crystal	system	functional	remark	result
SiO₂(101) surface in the α-cristobalite phase with a silanol number of 4.9 OH/nm² (single silanols)	etch step (*O)2(*S)SiF + HCl(g) → (*O)2SiClF + *SH (HCl breaking the Si-S back bond; S in place of one of the site's O neighbours), 1.63 nm² surface cell	r2SCAN+rVV10	-	highest occupied level of the slab relative to the vacuum level before reaction -7.26 eV; E_LUMO − E_vac of the slab before reaction -1.59 eV; Δμ⊥ per cell (initial surface → TS, outward positive) -0.38 e Å
β-Si3N4(0001) with 6.0 NH2 and 6.0 NH per nm²	etch step (*N)SnF3 + HF(g) + H2O(g) → *NH + H2O(g) + SnF4(g) (HF breaking the last Sn-N back bond, with H2O as the proton's relay; once the site has reacted with 2 HF; Sn in place of the reacting Si atom; the site also has a dative bond to *NH; the site also has a dative bond to *NH2), 1.50 nm² cell	r2SCAN+rVV10	-	highest occupied level of the slab relative to the vacuum level before reaction -5.31 eV; E_LUMO − E_vac of the slab before reaction -1.22 eV; position of the slab's highest occupied electronic level after the step and loss of any gaseous product (vacuum level set to zero) -4.52 eV; lowest unoccupied energy level of the slab relative to vacuum after the reaction step and removal of any gaseous product -0.64 eV
(100) silicon with a 2×1 dimer reconstruction and every dimer atom singly F-terminated	etch step (*O)2(*SiF)SiF + HF(g) → (*O)(*SiF)SiF2 + *OH (HF breaking the Si-O back bond; O inserted in two of its back bonds), 1.18 nm² surface cell	r2SCAN+rVV10	its k-points omit Γ, so the gap may be too wide	highest occupied level of the slab relative to the vacuum level before reaction -6.78 eV; E_LUMO − E_vac of the slab before reaction -5.24 eV